Computed values

* surface dissociation step C$_2$H$_6$(ad) → 2 CH$_3$(ad) on molybdenum(110): RPBE//rev-vdW-DF2 (remark: only an estimate, as no saddle converged; the reactant is unbound in this method, so this means little) forward activation barrier from the adsorbed reactant 1.75 eV
* the reaction Ru(dmbd)(CO)3* → Ru(dmbd)(CO)2* + CO* on Ru(0001) precovered with 1.3 dmbd per nm², 1.59 nm² cell, dmbd: 2,3-dimethylbutadiene: r2SCAN+rVV10//rev-vdW-DF2 (remark: the same calculation in rev-vdW-DF2 missed its lab check on clean surfaces' barriers; a ligand is bound by another atom than usual) forward activation barrier from the adsorbed reactant 0.21 eV